Simulation summary

1. HfZr5RuS (space group P1): PET-OMat-S (machine-learned potential) bulk modulus B$_0$ 108 GPa
2. scandium iron aluminum germanide (Sc$_2$FeAl$_4$Ge$_2$) (space group I4/mmm, no. 139), (001)-oriented surface, 9.4 Å thick layer: LDA (remark: doubtful) average DOS within approximately ±0.2 eV of the Fermi level 0.339 states/eV per atom